* TlFeF3 (Cmmm): r2SCAN+U ferromagnetic stabilization energy at fixed geometry -35.0 meV per magnetic atom, change in ferromagnetic stabilization energy per 1% increase in volume 1.48 meV per magnetic atom, relative volume excess of the ferromagnetic state over the antiparallel spin state 0.40 %, ferromagnetic moment size normalised to that in the antiparallel configuration 1.01, relative reduction in EFM − E_AFM at ΔV/V = +1% 4.2 %, AFM stabilization energy relative to FM order at identical geometry 35 meV per magnetic atom
* RbKCu2Se4 (P4/m): r2SCAN calculated E_gap 0.84 eV
* V2MnB2 (P4/mbm): r2SCAN modulus of elasticity in shear 232 GPa, elastic modulus 552 GPa
* Cs2Cd(CO3)2 (R-3m): HSE06 V/N 17.1 Å^3/atom
* GdPd4AgCd4 (P4/m): r2SCAN ρ_calc 10.41 g/cm^3, decomposition energy (negative if stable) 22 meV per atom, cohesive energy 3.22 eV/atom, N(EF) 0.39 per eV per atom
* CsMgNbO4 (F-43m): r2SCAN V/N 23.4 Å^3/atom
* CuNiPd2Te2 (P-4m2): r2SCAN net spin moment 0.00 μB/atom
* monoclinic copper difluoride: PBEsol formation energy from the elements -1.47 eV/atom; vs experimental value: formation enthalpy -542.7 kJ/mol (298 K)
* Li5MnO6 (P-3): r2SCAN+U maximum local magnetic moment 2.64 μ_B, magnetization 0.00 T, energetic preference for ferromagnetism over the lowest-lying alternative ordering -22 meV per magnetic atom
* RbKNb2O6 (Imm2): HSE06 formation energy from the elements -2.55 eV/atom
* DyCuS2 (Pnma): r2SCANh (remark: 4f levels left out) calculated smallest valence-to-conduction band separation at the same k-point 2.61 eV
* KBF2(OH)2 (C2/c): r2SCAN+rVV10 formation energy from the elements -2.26 eV/atom
* LuScBe2Ga2 (P-6m2): r2SCAN formation energy from the elements -0.49 eV/atom
* Dy2S3 (dysprosium sesquisulfide) (R-3): r2SCAN (remark: 4f moments left out) net spin moment 0.00 μB/atom
* huntite-type GdAB: r2SCAN net spin moment 0.35 μB/atom
* Gd2CuO4 (gadolinium copper oxide) (I4/mmm): r2SCAN+rVV10 formation energy from the elements -2.94 eV/atom
* Rb2HgTe2 (Ibam): HSE06 calculated smallest valence-to-conduction band separation at the same k-point 2.19 eV
* TlWCl6 (I-4m2): r2SCAN formation energy from the elements -1.12 eV/atom
* V3ReB4 (Pmm2): PBE ρ_calc 8.53 g/cm^3, cohesive energy 6.85 eV/atom, N(EF) 0.47 per eV per atom
* BaTaO2F3 (P2_1): r2SCAN+rVV10 formation energy from the elements -3.66 eV/atom
* BaAg2In2 (I4/mmm): PBE formation energy from the elements -0.30 eV/atom
* LaMn3Rh4O12 (Im-3): a test of r2SCAN+U's magnetic order (no splitting calculated) average altermagnetic splitting ⟨ΔE⟩ from HSE06 0.000 eV
* Cd(OH)2 (cadmium dihydroxide) (Pna2_1): r2SCAN+D3 ρ_calc 4.91 g/cm^3, decomposition energy (negative if stable) 25 meV per atom; vs experimental value: Cd(OH)2 (phase not stated): density 4.79 g/cm³ (288 K, listed as trigonal or amorphous)
* RbAuTe (Cmcm): HSE06 calculated smallest valence-to-conduction band separation at the same k-point 2.85 eV
* NaNbCl6 (sodium hexachloroniobate(V)) (C2): r2SCAN+rVV10 net spin moment 0.00 μB/atom
* RbPd2O4 (P2/m): r2SCAN V/N 16.4 Å^3/atom
* NiMn7O12 (C2/c): r2SCAN+U V/N 10.4 Å^3/atom
* Ca2BC2N2(CN) (P1): r2SCAN V/N 15.6 Å^3/atom
* Eu3AsN (Pm-3m): r2SCAN calculated E_gap 0.00 eV
* Y3VBe2B12 (Pbam): r2SCAN calculated E_gap 0.00 eV
* NaBeBN2 (Pbcm): r2SCAN formation energy from the elements -1.04 eV/atom
* ZrIrB (Pmma): r2SCAN formation energy from the elements -0.90 eV/atom